Calculated properties

Formula; Space group; Theory; Result
isolated zirconium in 2-nm-thick HfO2 atop 1.25-nm-thick SiO2; -; HSE06 trap levels in a multiphonon trap-assisted tunnelling and Tsu-Esaki device model; log₁₀[Jg/(A/cm²)] -2.74
GaAs: GaAs with 2 N and 1 O added, and 1 As removed, in charge state +1, structure 05879f; -; PBEsol; relative energy (starting structure = 0) -0.98 eV
ReO3F (perrhenyl fluoride); Cmc2_1; r2SCAN+rVV10; heat of formation -1.83 eV/atom
monoclinic lead phosphate; C2/c; r2SCAN+rVV10; "self-trapped hole (STH) binding energy 0.65 eV; depth of the hole polaron level 1.77 eV"